Computed values

HSE predicts that a Ca2CdSb2(100) slab (space group Pnma) (10.7 Å film) has an electron affinity (EA) of 2.13 eV.

HSE gives a B3GaN3P(11-20) slab (space group P3m1) (7.2 Å film) an electron affinity (EA) of 3.46 eV.

GGA-PBEsol gives a BaPZn(110) slab (space group C2/m) (11.7 Å film) an electron affinity (EA) of 2.48 eV.

r2SCAN+rVV10 predicts that the (110) surface of Pb2SSe (space group I41/amd) (8.5 Å film) has an electron affinity (EA) of 3.32 eV.